Computed values

crystal	case	theory	remark	result
clean Mo(110) surface	reaction Si(NCO)4 → Si(NCO)3* + NCO* at a full inhibitor layer of aniline (bound by aniline → C6H6N* + ½ H2; 2.6 per nm²), simulation cell cross-section 1.54 nm²	r2SCAN+rVV10	not checked against measurements; an unconfirmed saddle	transition-state energy (relative to the separated reactants) 0.95 eV; activation barrier (from the adsorbed state) 1.74 eV; shift of the transition-state energy by the inhibitor (inhibited less uninhibited surface, each at its best site) 5.15 eV
clean Cu(111) surface	reaction Rh(acac)3 → C15H20O6Rh* + H* (by C-H scission; Rh(acac)3 = tris(acetylacetonato)rhodium), simulation cell cross-section 1.48 nm²	rev-vdW-DF2//r2SCAN+rVV10	r2SCAN+rVV10 missed its lab check on barriers; a lower, reacted state exists	activation barrier (from the adsorbed state) 0.88 eV
a-HfO<sub>2</sub> (6.7 OH/nm²)	reaction HfCl4 → HfCl3* + Cl* at a full inhibitor layer of butanoic acid (bound by nPrCOOH + OH* → C4H7O2* + H2O; 5.0 per nm²), 1.19 nm² supercell, gas pressure 10 Pa	transition-state theory on rev-vdW-DF2//r2SCAN+rVV10	not checked against measurements; from a constrained structure, not a true saddle; in the adsorbed product the ligand only bridges to the surface; one patch of a glass that a learned potential made; other bonds change too; the inhibitors move aside, over an unknown barrier; the top may be a constrained point on the way into the layer; the top of the way in, as none of the reaction's own was located; with estimated vibrations	log10 of the reverse rate constant in s⁻¹ (250 °C) -1.2
(0001) surface of ruthenium with all fcc hollow sites occupied by hydrogen atoms	bis(cyclopentadienyl)ruthenium adsorbed, simulation cell cross-section 1.01 nm²	r2SCAN+rVV10	not checked against measurements	molecular adsorption energy (negative if bound) -0.63 eV
a-SiO<sub>2</sub> (4.1 OH/nm²)	reaction OH* + Si(nBu)(OH)3 → C4H11O3Si* + H2O (Si(nBu)(OH)3 = butyltrihydroxysilane), 1.45 nm² supercell, gas pressure 10 Pa	transition-state theory on r2SCAN+rVV10	this method missed its lab check on sticking probabilities; a higher saddle may lie on the way; one patch of a glass that a learned potential made; the adsorbed and transition states count from slightly different forms of the surface; the reference surface relaxed to a lower form; the slab has a lower form	log10 of the prefactor of the reaction from the adsorbed state in s⁻¹ (250 °C) 11.8; log10 of the rate constant of the reaction from the adsorbed state in s⁻¹ (250 °C) 0.3
bare TiN(100) slab	reaction [C5H7O2]* + Mo(C6H6)2 → [C5H7O2]Mo(C6H6)* + C6H6 at a full inhibitor layer of acetylacetone (enol) (bound by Hacac → C5H7O2* + ½ H2; 3.4 per nm²), less one molecule per cell,, simulation cell cross-section 1.78 nm²	r2SCAN+rVV10	not checked against measurements; a structure isn't fully relaxed; the top may be a constrained point on the way into the layer	transition-state energy (relative to the separated reactants) 0.83 eV
clean W(110) surface	H2O adsorbed on a full inhibitor layer of butyl(dimethylamino)dimethylsilane (bound by SiMe2(nBu)(NMe2) → SiC8H20N* + ½ H2; 2.0 per nm²), 1.48 nm² supercell, gas pressure 10 Pa	transition-state theory on optB88-vdW//r2SCAN+rVV10	r2SCAN+rVV10 missed its lab check on layers' densities and losses	log10 of the equilibrium fractional coverage by the intact molecule, ignoring reactions (250 °C) -9.5
OH-terminated a-MoO<sub>3</sub> (4.1 OH/nm²) as a model for molybdenum native oxide	MoO2Cl2 adsorbed on a full inhibitor layer of pyridine (bound by pyridine → C5H4N* + H*; 2.0 per nm²), simulation cell cross-section 1.46 nm²	transition-state theory on rev-vdW-DF2//r2SCAN+rVV10	not checked against measurements; a structure isn't fully relaxed; its electronic state is in doubt; one patch of a glass that a learned potential made; with estimated vibrations	Arrhenius activation energy of molecular desorption (400 °C) 1.58 eV; log10 of the rate constant of molecular desorption in s⁻¹ (250 °C) 2.4; log10 of the rate constant of molecular desorption in s⁻¹ (400 °C) 5.8; log10 of the rate constant of molecular desorption in s⁻¹ (550 °C) 8.0